{"formula": "Sn2As2Te5", "sg": "P-3m1", "xc": "LDA", "remark": "doubtful: it includes the strain energy of another functional's geometry", "formation energy [eV/atom]": -0.10}
{"formula": "hexagonal Sc4C2SbAs", "sg": "P-6m2", "xc": "LDA", "remark": "doubtful: it includes the strain energy of another functional's geometry", "formation energy [eV/atom]": -0.86}